DFT results

Within DFT (r2SCAN), KClO3 (Pnma, orthorhombic) is found to have a position of the strongest infrared absorption band of 963 cm⁻¹, an infrared intensity IIR of the strongest IR-active phonon of 614 km/mol, a total integrated IR intensity of 1485 km/mol and a maximum polar-mode LO frequency ωLO of 1043 cm⁻¹.
Within DFT (r2SCAN), HfPN3 (C2/c, monoclinic) is found to have a position of the strongest infrared absorption band of 947 cm⁻¹, an infrared intensity IIR of the strongest IR-active phonon of 2059 km/mol, a total integrated IR intensity of 8543 km/mol and a maximum polar-mode LO frequency ωLO of 1162 cm⁻¹.
Within r²SCAN+rVV10 and r²SCAN, La3PSe6 (Cmc21, orthorhombic) is found to have a position of the strongest infrared absorption band of 154 cm⁻¹, an infrared intensity IIR of the strongest IR-active phonon of 470 km/mol, a total integrated IR intensity of 2640 km/mol and a maximum polar-mode LO frequency ωLO of 342 cm⁻¹.
YBiO4 (C2/c) was studied in DFT (r2SCAN), where its position of the strongest infrared absorption band equals 369 cm⁻¹, its infrared intensity IIR of the strongest IR-active phonon equals 791 km/mol, its total integrated IR intensity equals 4634 km/mol and its maximum polar-mode LO frequency ωLO equals 651 cm⁻¹.
Within r²SCAN+U and HSE06, Mg3Ni5O8 (R-3m, rhombohedral) is found to have a position of the strongest infrared absorption band of 396 cm⁻¹, an infrared intensity IIR of the strongest IR-active phonon of 4767 km/mol, a total integrated IR intensity of 9145 km/mol and a maximum polar-mode LO frequency ωLO of 647 cm⁻¹.
Within DFT (r2SCAN), Li2(OH)I (Pnma, orthorhombic) is found to have a position of the strongest infrared absorption band of 3690 cm⁻¹, an infrared intensity IIR of the strongest IR-active phonon of 388 km/mol, a total integrated IR intensity of 1880 km/mol and a maximum polar-mode LO frequency ωLO of 3700 cm⁻¹.
Within DFT (r2SCAN), Y2ScN3 (P-3m1, trigonal) is found to have a position of the strongest infrared absorption band of 222 cm⁻¹, an infrared intensity IIR of the strongest IR-active phonon of 8726 km/mol, a total integrated IR intensity of 13685 km/mol and a maximum polar-mode LO frequency ωLO of 604 cm⁻¹.
Zn4B6O12Se (I-43m, cubic) was studied in DFT (r2SCAN), where its position of the strongest infrared absorption band equals 874 cm⁻¹, its infrared intensity IIR of the strongest IR-active phonon equals 12950 km/mol, its total integrated IR intensity equals 20731 km/mol and its maximum polar-mode LO frequency ωLO equals 1138 cm⁻¹.
RbSH (P21/m, monoclinic) was studied in r²SCAN+rVV10 and r²SCAN, where its position of the strongest infrared absorption band equals 122 cm⁻¹, its infrared intensity IIR of the strongest IR-active phonon equals 68.0 km/mol, its total integrated IR intensity equals 196 km/mol and its maximum polar-mode LO frequency ωLO equals 2644 cm⁻¹.
Mg(NO3)2 (Pa-3, cubic) was studied in DFT (r2SCAN), where its position of the strongest infrared absorption band equals 1413 cm⁻¹, its infrared intensity IIR of the strongest IR-active phonon equals 3894 km/mol, its total integrated IR intensity equals 5035 km/mol and its maximum polar-mode LO frequency ωLO equals 1511 cm⁻¹.
Within r²SCAN+U and HSE06, PdF2-type CoF2 is found to have a position of the strongest infrared absorption band of 333 cm⁻¹, an infrared intensity IIR of the strongest IR-active phonon of 468 km/mol, a total integrated IR intensity of 695 km/mol and a maximum polar-mode LO frequency ωLO of 511 cm⁻¹.
Within r²SCAN+U and HSE06, BaFeCr2O8 (C2/m, monoclinic) is found to have a position of the strongest infrared absorption band of 847 cm⁻¹, an infrared intensity IIR of the strongest IR-active phonon of 2875 km/mol, a total integrated IR intensity of 7799 km/mol and a maximum polar-mode LO frequency ωLO of 978 cm⁻¹.
Ba2AlGeP (P21/m, monoclinic) was studied in r²SCAN+rVV10 and r²SCAN, where its position of the strongest infrared absorption band equals 268 cm⁻¹, its infrared intensity IIR of the strongest IR-active phonon equals 1122 km/mol, its total integrated IR intensity equals 2849 km/mol and its maximum polar-mode LO frequency ωLO equals 463 cm⁻¹.
ZnCrTi(PO4)3 (R3c, rhombohedral) was studied in r²SCAN+U and HSE06, where its position of the strongest infrared absorption band equals 985 cm⁻¹, its infrared intensity IIR of the strongest IR-active phonon equals 3864 km/mol, its total integrated IR intensity equals 21052 km/mol and its maximum polar-mode LO frequency ωLO equals 1287 cm⁻¹.
Within DFT (r2SCAN), Ca2SnO4 (Imma, orthorhombic) is found to have a position of the strongest infrared absorption band of 338 cm⁻¹, an infrared intensity IIR of the strongest IR-active phonon of 712 km/mol, a total integrated IR intensity of 4432 km/mol and a maximum polar-mode LO frequency ωLO of 679 cm⁻¹.
Sr3AgSbO6 (R-3c, rhombohedral) was studied in DFT (r2SCAN), where its position of the strongest infrared absorption band equals 333 cm⁻¹, its infrared intensity IIR of the strongest IR-active phonon equals 1420 km/mol, its total integrated IR intensity equals 6470 km/mol and its maximum polar-mode LO frequency ωLO equals 620 cm⁻¹.
coulsellite (Na3CaMg3AlF14) was studied in DFT (r2SCAN), where its position of the strongest infrared absorption band equals 493 cm⁻¹, its infrared intensity IIR of the strongest IR-active phonon equals 756 km/mol, its total integrated IR intensity equals 5371 km/mol and its maximum polar-mode LO frequency ωLO equals 669 cm⁻¹.
Na3OsO4(OH)2 (P21/m) was studied in r²SCAN and HSE06, where its position of the strongest infrared absorption band equals 3562 cm⁻¹, its infrared intensity IIR of the strongest IR-active phonon equals 1218 km/mol, its total integrated IR intensity equals 6128 km/mol and its maximum polar-mode LO frequency ωLO equals 3589 cm⁻¹.
SrRuO4 (I41/a, tetragonal) was studied in PBEsol+U, where its position of the strongest infrared absorption band equals 748 cm⁻¹, its infrared intensity IIR of the strongest IR-active phonon equals 1751 km/mol, its total integrated IR intensity equals 3759 km/mol and its maximum polar-mode LO frequency ωLO equals 819 cm⁻¹.
SrTeO4 (Pbcn, orthorhombic) was studied in DFT (r2SCAN), where its position of the strongest infrared absorption band equals 348 cm⁻¹, its infrared intensity IIR of the strongest IR-active phonon equals 411 km/mol, its total integrated IR intensity equals 3259 km/mol and its maximum polar-mode LO frequency ωLO equals 792 cm⁻¹.
Ba2OS (Pmn21) was studied in r²SCAN+rVV10 and r²SCAN, where its position of the strongest infrared absorption band equals 153 cm⁻¹, its infrared intensity IIR of the strongest IR-active phonon equals 520 km/mol, its total integrated IR intensity equals 2205 km/mol and its maximum polar-mode LO frequency ωLO equals 356 cm⁻¹.
Tl2C2O4 (P21/c) was studied in DFT (r2SCAN), where its position of the strongest infrared absorption band equals 1579 cm⁻¹, its infrared intensity IIR of the strongest IR-active phonon equals 2476 km/mol, its total integrated IR intensity equals 4448 km/mol and its maximum polar-mode LO frequency ωLO equals 1648 cm⁻¹.
Within r²SCAN+rVV10 and r²SCAN, KLaGeSe4 (P21, monoclinic) is found to have a position of the strongest infrared absorption band of 301 cm⁻¹, an infrared intensity IIR of the strongest IR-active phonon of 162 km/mol, a total integrated IR intensity of 1147 km/mol and a maximum polar-mode LO frequency ωLO of 315 cm⁻¹.
Within r²SCAN+rVV10 and r²SCAN, Ca2CdAs2 (Cmc21, orthorhombic) is found to have a position of the strongest infrared absorption band of 193 cm⁻¹, an infrared intensity IIR of the strongest IR-active phonon of 371 km/mol, a total integrated IR intensity of 1604 km/mol and a maximum polar-mode LO frequency ωLO of 254 cm⁻¹.
BaYSe2F (P4/mmm, tetragonal) was studied in r²SCAN+rVV10 and r²SCAN, where its position of the strongest infrared absorption band equals 441 cm⁻¹, its infrared intensity IIR of the strongest IR-active phonon equals 501 km/mol, its total integrated IR intensity equals 1806 km/mol and its maximum polar-mode LO frequency ωLO equals 492 cm⁻¹.
Within r²SCAN+rVV10 and r²SCAN, Sb2Si3O9 (P63/m, hexagonal) is found to have a position of the strongest infrared absorption band of 989 cm⁻¹, an infrared intensity IIR of the strongest IR-active phonon of 3135 km/mol, a total integrated IR intensity of 12563 km/mol and a maximum polar-mode LO frequency ωLO of 1126 cm⁻¹.
Within r²SCAN+U and HSE06, Mg30NiCoO32 (P4/mmm, tetragonal) is found to have a position of the strongest infrared absorption band of 398 cm⁻¹, an infrared intensity IIR of the strongest IR-active phonon of 21497 km/mol, a total integrated IR intensity of 37975 km/mol and a maximum polar-mode LO frequency ωLO of 714 cm⁻¹.
Within DFT (r2SCAN), Cs2Sr2(CO3)3 (I213) is found to have a position of the strongest infrared absorption band of 1422 cm⁻¹, an infrared intensity IIR of the strongest IR-active phonon of 5793 km/mol, a total integrated IR intensity of 9563 km/mol and a maximum polar-mode LO frequency ωLO of 1496 cm⁻¹.
Li4Ga3Si3O12Br (P-43n) was studied in DFT (r2SCAN), where its position of the strongest infrared absorption band equals 909 cm⁻¹, its infrared intensity IIR of the strongest IR-active phonon equals 4266 km/mol, its total integrated IR intensity equals 12957 km/mol and its maximum polar-mode LO frequency ωLO equals 1010 cm⁻¹.
Sr2IrNbO6 (C2/m, monoclinic) was studied in DFT (r2SCAN), where its position of the strongest infrared absorption band equals 588 cm⁻¹, its infrared intensity IIR of the strongest IR-active phonon equals 2861 km/mol, its total integrated IR intensity equals 13423 km/mol and its maximum polar-mode LO frequency ωLO equals 757 cm⁻¹.
Within r²SCAN and HSE06, Cu2Ge3O8 (C2/m) is found to have a position of the strongest infrared absorption band of 446 cm⁻¹, an infrared intensity IIR of the strongest IR-active phonon of 2636 km/mol, a total integrated IR intensity of 8437 km/mol and a maximum polar-mode LO frequency ωLO of 749 cm⁻¹.
Within DFT (r2SCAN), AuAsOS (P21, monoclinic) is found to have a position of the strongest infrared absorption band of 663 cm⁻¹, an infrared intensity IIR of the strongest IR-active phonon of 1313 km/mol, a total integrated IR intensity of 2312 km/mol and a maximum polar-mode LO frequency ωLO of 818 cm⁻¹.